## amorphous HfO2 with 6.7 OH per nm², C atom (in C3H7Cl2Si; bonded to 3 H and C) of reacted Si(nPr)Cl3 (split into C3H7Cl2Si (on O) and Cl (on Hf)), coverage 0.84 per nm²
HSE06 ΔSCF on r2SCAN+rVV10 geometries results
remark: not checked against measurements; one small patch, and a learned potential made the glass; other products may be lower
core-level C 1s binding-energy shift (relative to C bonded to 3 H and C in gaseous Si(nPr)Cl3): -1.26 eV

## amorphous Al<sub>2</sub>O<sub>3</sub> surface with OH at an areal density of 7.2 nm⁻², C atom (in C2H2; bonded to H and C, and to Al of the surface) of reacted C2H2 (turned into C2H3O (with OH from the slab, on Al)), coverage 0.90 per nm²
PBEsol ΔSCF on r2SCAN+rVV10 geometries results
remark: not checked against measurements; one small patch, and a learned potential made the glass; the surface is metastable, as it has a lower form; other products may be lower
C 1s core-level shift with respect to C bound to H and another C in gaseous C<sub>2</sub>H<sub>2</sub>: -3.27 eV